Simulation summary

crystal & space group & method & F$_{vib}$ including zero-point energy at 50 K [meV atom⁻¹] & F$_{vib}$ including zero-point energy at 100 K [meV atom⁻¹] & F$_{vib}$ including zero-point energy at 200 K [meV atom⁻¹] & F$_{vib}$ including zero-point energy at 298 K [meV atom⁻¹] & F$_{vib}$ including zero-point energy at 600 K [meV atom⁻¹] & F$_{vib}$ including zero-point energy at 1000 K [meV atom⁻¹] \\
\hline
Rb$_{5}$SiO$_{5}$H & C2/m, No. 12 & r2SCAN & 67 & 62 & 44 & 16 & -106 & -323 \\